r²SCAN+rVV10 gives a substitutional Cr impurity at the Al site in rhombohedral Al$_{6}$Ge$_{5}$ in R$\bar{3}$c, No. 167 (1/24 substitution) (remark: doubtful: the moment doesn't fit the electron count, so bands are partly filled on this k-mesh) a net spin magnetization integrated over the cell of 3.273 μ_B and a maximum local spin moment of 3.498 μ_B.